DFT results

Mo₅W₇ (space group Cmmm, no. 65), neutral tungsten-site vacancy (site 1 of 3), 24-atom cell, Mo-rich growth conditions; r2SCAN; defect formation energy: 3.7 eV